Crystal	Space group	Case	Functional	Remark	Calculated smallest direct gap [eV]
(010) orthorhombic GaAl2P2As surface	Imm2, #44	11.8 Å film	HSE06@PBE	-	2.413
(100) tetragonal Ti2CO2 surface	I-4m2, #119	8.2 Å film	LDA	doubtful: the gap is so narrow that the bands may be crossed or inverted	0.149